W(110) + 4.7 I/nm² (adsorbed on the bare surface), reaction 1/2 I2(g) → I(surface), 0.85 nm² surface cell
functional: r2SCAN+rVV10
remark: this method missed its lab check
mean energy of reaction for building up this coverage from zero: -2.72 eV
mean differential reaction energy over the coverage step from 3.5 per nm² to this coverage: -2.69 eV

ferroelectric lithium tantalate, point defect Ba_{Li}
functional: DD-RSH-CAM
remark: a further charge may be stable; this method missed its lab check
upper limit of the stable charge-state range: 1 e
lowest charge state that is stable: 0.00 e

SiO2 (nitrided) on SiC (4H polytype, polar planes), O atom (bonded to 2 Si at 1.63 to 1.64 Å with an angle of 119°; 3.6 Å from the defect's centre; 0.9 Å into the amorphous SiO2 from the interface at the Si face (0001) of 4H-SiC) at interstitial H (charge -1; 3.1 Å into the amorphous SiO2 from the interface at the Si face (0001) of 4H-SiC) in a stack
functional: HSE
remark: one small model of the interface
ground-state IAO charge of O: -0.90 e

Ta on Hf's site near the interface of amorphous HfO2 on amorphous SiO2, 0.1 Å into the amorphous HfO2 from interface 2, at a site bonded to 7 O
functional: HSE
remark: one site in one model
total spin magnetic moment (q = -4): 1 μB
nearest-neighbour distance of the Ta atom (Ta–O), q = -4: 1.897 Å
atomic charge of Ta in the intrinsic atomic orbital basis, charge state -4: 1.12 e
peak single-atom spin from Hirshfeld population analysis, on Ta, in the -4 charge state: 0.57 μB

hexagonal gallium nitride, H_{i}–N_{i} complex, spin magnetic moments of 1 and 0 μB in charge states +1 and 0, respectively
functional: DD-r2SCAN
remark: such values missed their lab check
emission linewidth at 0 K for electron capture by the +1 charge state: 0.42 eV
PL band width W(0 K) for hole capture by the 0 state: 0.51 eV

a-InGaO (In:Ga = 2:1), O atom (neighbours Ga at 2.03 Å (which has 5 O), In at 2.08 Å (4 O), In at 2.14 Å (6 O); 2.39 Å from the defect) at an O vacancy (charge +2; the missing O was bonded to 4 In; nearest metals In at 2.2 Å, In at 2.4 Å, In at 2.6 Å, In at 2.7 Å and In at 3.5 Å)
functional: LAK on r2SCAN geometries
remark: such values missed their lab check; a learned potential made the glass
¹⁷O NMR quadrupolar coupling parameter C_Q: 3.57 MHz
EFG asymmetry parameter η: 0.45

Al8SbAs7 (F-43m), point defect Cr_{i}, atomically ordered alloy
functional: r2SCAN with HSE06 band edges
remark: a lower state may be missing; less sure for a partly filled d or f shell; a charge may not be stable
(2+/+) level relative to the valence band maximum: 0.07 eV
(2+/+) level's depth below the conduction band minimum: 1.58 eV

gas-phase reaction GaH2Me → GaH2 + Me
functional: a collision-limit estimate on ωB97M-V//PBE0-D3(BJ)
remark: not checked against measurements
log10 k∞ (s⁻¹), upper bound, 200 °C: -17.5
log10 k∞ (s⁻¹), upper bound, 300 °C: -11.4
log10 k∞ (s⁻¹), upper bound, 400 °C: -7.1

amorphous phase of In-Ga-Zn-O with 3:2:1 cation stoichiometry, 102 O atoms, defect-free quenched configuration #4
functional: r²SCAN
remark: not checked against measurements; a learned potential made the glass
initial-state contribution to the oxygen 1s binding-energy shift, averaged over the 13 sites bonded to 2 indium and 1 gallium atoms and referenced to the average of all oxygen sites: -0.22 eV
initial-state contribution to the oxygen 1s binding-energy shift, averaged over the 6 sites bonded to 2 indium and 2 gallium atoms and referenced to the average of all oxygen sites: 0.26 eV
site-averaged initial-state O 1s core-electron binding energy (CEBE) shift in the 2 In + 1 Ga + 1 Zn coordination environment (7 sites, zero at the mean of all O): 0.18 eV
initial-state contribution to the oxygen 1s binding-energy shift, averaged over the 3 sites bonded to 2 indium and 1 zinc atoms and referenced to the average of all oxygen sites: -0.24 eV
mean O 1s core-level binding-energy shift in the initial-state approximation for the 7 sites bonded to 3 In, with respect to the mean of all O sites: -0.52 eV
initial-state contribution to the oxygen 1s binding-energy shift, averaged over the 16 sites bonded to 3 indium and 1 gallium atoms and referenced to the average of all oxygen sites: 0.20 eV

amorphous In-Ga oxide (In:Ga = 1:1), O atom (bonded to 2 In and 1 Ga at 1.81 to 2.17 Å), defect-free, quenched sample 6
functional: HSE06 on r2SCAN geometries
remark: such values missed their lab check; a learned potential made the glass
¹⁷O NMR quadrupolar coupling parameter C_Q: 4.89 MHz

formation of CH3SiH(CH3)SiCl2CH3 from SiH(CH3)3 and SiCl2 via gas-phase insertion
functional: r2SCAN-D4//ωB97X-D3(BJ)
remark: the same calculation in ωB97M-V missed its lab check on activation energies
enthalpic barrier at 298 K from infinitely separated reactants along the singlet reaction path: 78.5 kJ/mol

gallium aluminum arsenide Ga7AlAs8 (F-43m), point defect Ir_{Ga}, alloy with ordered site occupancy, 4a crystallographic site with 4 adjacent arsenic atoms, 2.46 Å away on average
functional: r2SCAN with HSE06 band edges
lowest charge state that is stable: -1 e

Si-C bond breaking by OH⁻ in the water-solvated Si(OH)3-CH3 cluster model of a low-permittivity organosilicate, with 6 extra explicit water molecules and 1 M etchant, via an associative route
functional: PBE0-D3(BJ)/SMD//B3LYP-D4
remark: this method missed its lab check; B3LYP-D4 and ωB97M-V disagree, so the saddle may be misplaced
ΔG‡ at 25 °C (maximum rise in G from the reactants or any prior minimum): 143.4 kJ/mol
log₁₀(k_TST/s⁻¹) per bond (25 °C, [etchant] = 1 M): -12.3

amorphous phase of In-Ga-Zn-O with 1:1:2 cation stoichiometry, O atom (bonded to 2 Ga and 1 Zn; 3.95 Å from the defect) at an O vacancy holding one H (charge +1; as H on metal; the missing O was bonded to 2 Ga and 1 Zn; nearest metals Ga at 1.7 Å, Zn at 2.1 Å, Ga at 2.4 Å, Zn at 3.5 Å and Zn at 3.6 Å)
functional: r²SCAN
remark: not checked against measurements; a learned potential made the glass; without the cell's charged background, about 0.2 eV higher per unit of positive charge; with the core hole its sign may differ
initial-state O 1s core-level binding energy shift relative to the O average in the defect-free film: 0.26 eV
O 1s binding energy shift without final-state effects, relative to the same atom in the absence of the defect: 0.00 eV

N dangling bond (backed by three Ga) with added OH near the interface of Al2O3 on GaN(0001), N-face GaN(000-1)/Al2O3, interface no. 2, 1.3 Å on the GaN side
functional: r²SCAN
remark: one site in one model; its depth differs with its charge; this method missed its lab check
d(O-H), q = 0: 0.988 Å
harmonic ν(O-H) at charge state 0: 3232 cm^-1
fundamental O-H stretch frequency (anharmonic), charge state 0: 2909 cm^-1
harmonic vibrational frequency of the O-D stretch, charge 0: 2353 cm^-1
anharmonic O-deuterium stretching vibrational frequency in the 0 charge state: 2184 cm^-1

scandium aluminum nitride ScAl7N8 (Cm), point defect Pd_{Sc}, atomically ordered alloy
functional: DD-RSH-CAM
PL band width W(300 K) for hole capture by the -1 state: 0.53 eV